Crystal	System	Theory	Remark	¹⁷O C_Q [MHz]
underdense amorphous InGaZnO4 of density 5.53 g/cm³	O atom (bonded to 1 In and 2 Ga at 1.85 to 2.16 Å), undefected host, quenched structure no. 2	HSE06 on r2SCAN geometries	such values missed their lab check; a learned potential made the glass	4.42